Calculated properties

When Ti<sub>3</sub>Cu in P4/mmm, #123 is calculated with LDA (VWN), the D(E) averaged from about 0.2 eV below to about 0.2 eV above E<sub>F</sub> is 0.932 states/eV per atom and the avg. Fermi velocity v<sub>F</sub> is 2.113 10⁵ m/s.